the gas-phase DEA channel BF3(NH3) + e⁻ → BF3⁻ + NH3 was studied in r2SCAN-D4//ωB97X-D3(BJ) (remark: not checked against measurements), where its thermodynamic energy threshold E_thr at 0 K equals 1.25 eV.
Within optB88-vdW//rev-vdW-DF2, adsorbed SiI2CH2CHCH2 on the Si-terminated (011) surface of MnP-type RhSi (axis convention b < a < c) (remark: the same calculation in rev-vdW-DF2 missed its lab check; some starts fell apart, so it may be short-lived) is found to have an E_f (vs. CH4(g), SiH4(g), HI(g), H2(g)) of -0.88 eV.